First-principles data

Calculations on Cd3Hg2Zn2S7 (space group R3m, #160) with DFT-r2SCAN yield a ΔHf of -0.67 eV atom⁻¹.
Calculations on a neutral Y-site vacancy (V_Y) in Mg5LaY2 (space group I4/mmm, #139) (40-atom cell, from the pure elements) with DFT-r2SCAN yield a formation energy of 1.58 eV.
Calculations on Sb6Te3Se (space group Pm, #6) with PET-MAD-S 1.6 (machine-learned potential) yield a ΔHf of -0.09 eV atom⁻¹.
Calculations on ZrS (zirconium monosulfide) (space group I4_1md, #109) with DFT-PBEsol (remark: doubtful: the k-points may have missed a band edge, or a crossing of bands) yield a computed energy gap between occupied and unoccupied states of 0.075 eV.
Calculations on the (001) surface of CaCo4Sn6 (space group I-42m, #121) (13.9 Å film) with BLYP yield a WF of 4.17 eV.
Calculations on an isolated sheet of AsSe2 (space group C2/m, #12) (2 layers) with PBEsol+D3 yield an ionization potential of 4.98 eV.
Calculations on Co3PtCu5 (space group Fmm2, #42) with DFT-PBEsol yield a density of states N(E) averaged over approximately EF ± 0.4 eV of 0.851 states/eV per atom, a spin polarisation near the Fermi level of -61.83 %, a maximum local spin moment of 1.648 μB and an E_mix (ref. Co4Cu5 and Pt4Cu5, both I4/mmm) of -17.50 meV per atom.
Calculations on neutral Ru on the Ni site (Ru_Ni) in RuPt2NiAl4 (space group I4/mmm, #139) (32-atom cell, from the pure elements) with DFT-HSE06 (remark: doubtful: it includes the strain energy of another functional's geometry) yield a formation energy of -0.96 eV.
Calculations on the (110) surface of Fe2CoGe (space group F-43m) (8.0 Å film) with PBEsol+DMFT yield a computed band-gap energy of 0.00 eV.
Calculations on a (100) slab of HgTlCl (about 9 Å thick (on the ordered crystal's own axes), with I for the outermost Cl) with DFT (LDA) yield a computed minimum direct energy gap of 1.468 eV.
Calculations on an As substitutional on O (As_O) (6-fold site) in T′-lanthanum cuprate (1 in 20) with DFT-r2SCAN yield an energy of substitution of 4.77 eV.
With DFT-HSE06, we obtain for the (100) surface of YSc2N3 (space group Pmmn, #59) (8.1 Å film) a CBM depth below vacuum of 2.44 eV.